DFT results

| formula | case | theory | remark | result |
|---|---|---|---|---|
| regular As-As bond with added H and OH near the interface of Al2O3 on As-terminated In0.5Ga0.5As(001) | in the In0.5Ga0.5As, 1.2 Å away from interface 1 with Al2O3, top (001) face, arsenic termination | HISS | one site in one model; a metastable level in HSE06; a lower structure may be missing; the same calculation in HSE06 missed its lab check | trap energy ET − EV for the -1/-2 transition, with respect to the In0.5Ga0.5As valence band 0.36 eV |
| As vacancy near the interface of pseudomorphic In0.5Ga0.5As on InP(001) | 9.6 Å deep in In0.5Ga0.5As from interface 2, site coordinated by 2 Ga and 2 In | TASK | one site in one model; a metastable level in HSE06; the same calculation in HSE06 missed its lab check | trap energy ET − EV for the +1/0 transition, with respect to the In0.5Ga0.5As valence band 0.69 eV |
| an As vacancy near the interface of pseudomorphic In0.5Al0.5As on In0.5Ga0.5As(001) | 9.5 Å into the In0.5Ga0.5As from interface 2, at a site bonded to 2 Ga + 2 In | DFT-HSE06 | one site in one model; a metastable level; this method missed its lab check | trap energy ET − EV for the +3/+2 transition, with respect to the In0.5Ga0.5As valence band 0.01 eV; E_CBM(In0.5Ga0.5As) − ε(+3/+2) 0.51 eV; trap energy ET − EV for the +3/+2 transition, with respect to the In0.5Al0.5As valence band 0.23 eV; E_CBM(In0.5Al0.5As) − ε(+3/+2) 1.10 eV |